gas-phase dissociative ionization e⁻ + AlMe(OMe) → Al(OMe) + CH3⁺ + 2 e⁻ by B2GP-PLYP-D3(BJ)//ωB97X-D3(BJ) (remark: not checked against measurements) -> thermochemical onset at 0 K 11.13 eV
adsorbed SiCl3 on tetragonal MoSi2(112) (Si termination, 16.9 F/nm² preadsorbed), surface cell area 1.24 nm² by RPBE//rev-vdW-DF2 (remark: the same calculation in rev-vdW-DF2 missed its lab check on clean surfaces; the surface itself rearranges; the layer rearranges into a higher form than its reference, and a lower one may exist; may include a further rebuilding of the surface) -> E_form (ref. HCl(g), SiH4(g), H2(g)) -0.23 eV
SiH* → H* + Si* on Mo(110) by r²SCAN+rVV10//rev-vdW-DF2 (remark: the same calculation in rev-vdW-DF2 missed its lab check) -> activation barrier relative to the adsorbed reactant 0.41 eV
CH2C(CH2)N adsorbed on Ni/Si-terminated NiSi(111) precovered with 13.0 Si per nm², 1.16 nm² cell by optB88-vdW//rev-vdW-DF2 (remark: the same calculation in rev-vdW-DF2 missed its lab check on clean surfaces) -> E_form (ref. CH4(g), NH3(g), H2(g)) 2.20 eV